Simulation summary

crystal	symmetry	case	theory	result
(010) CuZr surface	P21/m	outermost layer CuZr, subsurface CuZr	DFT-r2SCAN	work function Φ 3.9 eV
GdBiO3	Cm	(010) surface, ending in Gd over 2 O, from the bulk band edges	DFT-HSE06	E_vac − E_CBM 0.7 eV